Calculated properties

Calculations on the (11-20) surface of alpha-Mg3Bi2 (P-3m1) (4.7 Å film) with GGA-PBEsol yield a mean distance to the nearest neighbour of 2.891 Å, a distance between the film's outermost nuclei of 2.952 Å and a shortest distance between two atoms of 2.883 Å.
With r²SCAN, we obtain for BiCdS2Br(100) surface (C2/m, #12) (19.9 Å film) a mean distance to the nearest neighbour of 2.618 Å, a distance between the film's outermost nuclei of 17.96 Å and a shortest distance between two atoms of 2.493 Å.